Simulation summary

r2SCAN with HSE06 band edges predicts that Rh vacancy in RhAs2 in P21/c (in the growth that favours it most) has an E$_{f}$(q = 0, E$_{F}$ = E$_{VBM}$) of 3.46 eV, an E$_{f}$(q = -2, E$_{F}$ = E$_{VBM}$) of 4.10 eV and an E$_{f}$(q = -3, E$_{F}$ = E$_{VBM}$) of 4.97 eV. r2SCAN with HSE06 band edges predicts that a P$_{O}$ center in ZrO$_{2}$ in No. 29 (4a (0.13, 0.43, 0.36), allowed μ$_{i}$ giving the lowest defect ΔH$_{f}$) (remark: further charges may be stable) has an E$_{f}$(q = +3, E$_{F}$ = E$_{VBM}$) of -4.61 eV, an E$_{f}$(q = +2, E$_{F}$ = E$_{VBM}$) of -1.35 eV, an E$_{f}$(q = +1, E$_{F}$ = E$_{VBM}$) of 1.06 eV, an E$_{f}$(q = 0, E$_{F}$ = E$_{VBM}$) of 4.38 eV and an E$_{f}$(q = -1, E$_{F}$ = E$_{VBM}$) of 7.47 eV.